Q: What does r2SCAN+rVV10 give for the (110) surface of Ba2Bi (space group I4/mmm)?
A: The γ_surf is 0.57 J/m2.

Task: estimate the r2SCAN meta-GGA result for tetragonal Cd1 Ga2 P4 Sn1 (space group I-4, tetragonal).
Answer: density ρ 4.53 g/cm^3, E_compound − E_competing phases 22 meV/atom and energy of cohesion 3.27 eV per atom

Task: estimate the r2SCAN+rVV10 result for CuHfSnO5 (space group P212121).
Answer: volume per atom 11.6 Å³/atom

Task: estimate the r2SCAN+U result for orthorhombic Cu3 O4 Pd1 (space group Fmmm, orthorhombic).
Answer: volume per atom 11.2 Å³/atom

Task: estimate the r2SCAN meta-GGA result for orthorhombic Co1 Rh2 (space group Immm, orthorhombic).
Answer: density ρ 11.10 g/cm^3, E_compound − E_competing phases 81 meV/atom, energy of cohesion 5.14 eV per atom and N(E_F) 1.16 per eV per atom

Q: What does r2SCAN meta-GGA give for Na4WSe4S (space group P212121) (no spin)?
A: The E_form is -0.92 eV per atom.

Task: estimate the r2SCAN meta-GGA result for tetragonal Be3 In2 O4 (space group I-4m2, tetragonal).
Answer: density ρ 5.26 g/cm^3, E_compound − E_competing phases 196 meV/atom, energy of cohesion 5.20 eV per atom and N(E_F) 0.07 per eV per atom

Q: What does r2SCAN meta-GGA give for tetragonal Co3 Ga1 (space group P4/mmm, tetragonal)?
A: The modulus of rigidity is 77 GPa and the Young's modulus E is 203 GPa.